{"formula": "BaPdZn₂", "sg": "R3̄m", "case": "(0001) biaxial strain, ε∥ = +3.6%, ε⊥ = 0", "xc": "DFT-LDA", "density of states within about 0.2 eV of the Fermi level [states/eV per atom]": 0.582, "mean Fermi velocity [10⁵ m/s]": 5.098, "energy relative to the unstrained cell [meV/atom]": 30.51, "mean in-plane stress, positive in tension [GPa]": 5.663}
{"formula": "Hf₃CB₂", "sg": "I4/mmm", "xc": "rSCAN", "density of states within about 0.2 eV of the Fermi level [states/eV per atom]": 0.399}
{"formula": "SnPtS₂Te₂", "sg": "P2/m", "case": "-2.4% [100] uniaxial strain", "xc": "HSE06+D3(BJ)", "density of states within about 0.2 eV of the Fermi level [states/eV per atom]": 0.065}
{"formula": "gamma′-TiNi₃", "xc": "rSCAN", "density of states within about 0.2 eV of the Fermi level [states/eV per atom]": 0.438, "mean Fermi velocity [10⁵ m/s]": 2.070}